DFT results

Q: What does PBEsol give for Ni<sub>2</sub>PdTl [P4/mmm]?
A: The lowest optical phonon at the zone centre (negative if imaginary) is 98.52 cm⁻¹.

Task: estimate the HSE06+D3(BJ) result for HfTiSe2Te2 [P2/m] (+2% uniaxial strain along [010]).
Answer: lowest optical phonon at the zone centre (negative if imaginary) -130.6 cm⁻¹